{"compound": "Si: the Si(001) surface with 2 Br and 2 Si added, structure df5ebd", "method": "DFT (r2SCAN)", "E − E_initial [eV]": -0.22}